Calculated properties

r²SCAN molecular dynamics run on (101) face of α-cristobalite SiO2 with 4.9 OCH3 per square nanometre, recoil ejection of SiO(CH3) from the surface, kick along the outward normal to the group SiO(CH3) as a whole, which has 3 Si-O bonds to the surface and whose Si lies 3.33 Å below the highest atom, 1.63 nm² cell at 0 K, one trajectory after a recoil of 31.68 eV finished: attractive force drawing SiO(CH3) back to the surface after 5.3 fs = 9.91 eV/Å, attractive force drawing SiO(CH3) back to the surface after 10.56 fs = 12.26 eV/Å, attractive force drawing SiO(CH3) back to the surface after 16.57 fs = 8.90 eV/Å, attractive force drawing SiO(CH3) back to the surface after 24.12 fs = 4.70 eV/Å, attractive force drawing SiO(CH3) back to the surface after 31.28 fs = 2.80 eV/Å, attractive force drawing SiO(CH3) back to the surface after 40.07 fs = 2.90 eV/Å